* Si impurity in the Σ19 (116)[11̄0] symmetric tilt boundary of bcc tungsten, occupying W lattice sites, 3.23 solutes per nm²: PBEsol + spin-orbit coupling + Landauer transport (remark: the same calculation in r2SCAN missed its lab check on pure metals' clean boundaries; the functionals differ widely on the added resistance; may not be converged) change in specific resistance relative to the clean grain boundary 0.2 fΩ m², area-specific resistance 1.62 fΩ m², mean electron reflection probability 56.8 %, area-normalized Landauer conductance 0.3509 ×10¹⁵ S/m²
* Ta substituting for Al at the Σ3 (111)[11̄0] symmetric tilt grain boundary in CsCl-type NiAl, 7.04 solute atoms/nm²: LAK + Landauer transport (remark: the same calculation in r2SCAN missed its lab check on pure metals' clean boundaries; may not be converged) change in specific resistance relative to the clean grain boundary 2 fΩ m², area-specific resistance 2.72 fΩ m², mean electron reflection probability 74.6 %, area-normalized Landauer conductance 0.2741 ×10¹⁵ S/m²